[DFT (PBEsol)] MgZn2Se3 (space group I-4m2) (remark: without LO-TO splitting): ω_max(Γ) = 320 cm^-1
[DFT (PBEsol)] SrLi2Cu (space group Cmcm) (remark: without LO-TO splitting): ω_max(Γ) = 334 cm^-1